With r²SCAN, we obtain for the Hf-Nb-Tc compound Hf₂Nb₉Tc (space group #25) a volume of 18 Å³ per atom.
Calculations on Ca₂ZrSnN₄ (calcium zirconium tin nitride) (space group #166) with r2SCAN+rVV10 yield a volume of 13 Å³ per atom.
Calculations on AgCrF₃O₃V (space group #62) with r2SCAN+U yield a volume of 13 Å³ per atom.
With HSE, we obtain for chalcopyrite GaAlAs2 (space group I-42d) a volume of 23 Å³ per atom.